Computed values

1. orthorhombic LaNiC₂ (lanthanum nickel carbide) (space group Amm2): r²SCAN plasma frequency 3.2 eV, rms Fermi velocity 0.32 ×10⁶ m/s, density of states at the Fermi level for both spins 0.51 per eV per atom, electron–phonon coupling constant λ 0.77, transport electron-phonon coupling constant 0.80, phonon energy ħω where cumulative λ_tr(ω) reaches λ_tr/2 34 meV
2. tetragonal Cd₄TeSeS₂ (space group I4̄2m): r2SCAN+rVV10 mean on-site interatomic force constant (IFC) for Cd 89 N/m, mean on-site interatomic force constant (IFC) for Te 121 N/m, mean on-site interatomic force constant (IFC) for Se 122 N/m, mean on-site interatomic force constant (IFC) for S 115 N/m
3. monoclinic AgInAl₄Te₈ (silver indium aluminum telluride) (space group C2): r2SCAN+rVV10 and r2SCAN largest thickness-shear coupling k² 0.5 %, largest thin-film piezoelectric coefficient e_31,f 0.13 C/m², energy harvesting figure of merit in the optimum orientation 0.17 GPa
4. baddeleyite-type TiO₂: r²SCAN band center of the strongest IR absorption 425 1/cm, integrated IR intensity (strongest peak) 1397 km/mol, sum of IR intensities 5059 km/mol, highest LO frequency of the IR-active modes 850 1/cm